DFT results

* (101̄0)-oriented MgYPd surface (P6̄2m), thickness t = 19.2 Å: hybrid DFT (HSE06) (remark: doubtful: it includes the strain energy of another functional's geometry) E_surf 1.17 J m-2